First-principles data

According to DFT-PBEsol, a neutral Mo-site vacancy (V_Mo) in monoclinic As2 Mo1 P2 W1 in Cm, no. 8 (36-atom cell, μ_i = μ_i(pure element)) has a formation enthalpy of 2.77 eV.